Computed values

| Compound | Symmetry | Functional | Result |
|---|---|---|---|
| NaGaTe2 | I4/mcm | r²SCAN+rVV10 | magnetic moment 0.00 μB/atom |
| Na5(CN2)2(N3) | I4/mmm | hybrid DFT (HSE06) | computed direct gap Eg^dir 4.07 eV |